Calculated properties

crystal	symmetry	functional	remark	energy of mixing from InGaAs2 and AlGaAs2 in the R3m structure [meV/atom]
Ga3In2AlAs6	Cm	LDA	doubtful: it includes the strain energy of another functional's geometry	-2.037